* GaSb (gallium antimonide) in F-43m, Shockley partial with its Burgers vector at 30° to the dislocation line, Burgers vector 1/6⟨112⟩, line along ⟨110⟩, glide plane (111), core structure: glide set, with its core atoms paired along the line, dipole array with cores 21 Å apart: r2SCAN meta-GGA (remark: not checked against measurements) dislocation core energy per unit length (core radius rc = b), average of the Ga and Sb cores 0.093 eV/Å, total energy per unit length of dislocation line, E_core + Eel + ESF, Ga/Sb core average 0.316 eV/Å, Kb²/4π 0.112 eV/Å, mean dislocation formation volume per unit length for the Ga and Sb cores 2.0 Å³/Å
* Ge in Fd-3m, non-dissociated screw dislocation, Burgers vector 1/2⟨110⟩, line along ⟨110⟩, core structure: shuffle set, in the middle of a six-membered ring, dipole array with cores 19 Å apart: r2SCAN meta-GGA (remark: not checked against measurements; the cell has little or no gap, so it may not be converged) E_core (rc = b) 0.495 eV/Å, dislocation line energy (core + elastic) 0.941 eV/Å